Computed values

ZnO, silver atom occupying a zinc lattice site neighboring a gallium atom occupying a zinc lattice site, charge +1, spin 1/2, about C1 symmetry, nucleus: Zn with 4 O at 1.96 to 1.99 Å, 3.08 Å from the atom with the most spin
functional: DD-PBE0 on HSE06 geometries
⁶⁷Zn electric quadrupole coupling e²qQ/h: 7.07 MHz
∫(ρ↑ − ρ↓) dV over the atom's Voronoi cell: 0.004 electrons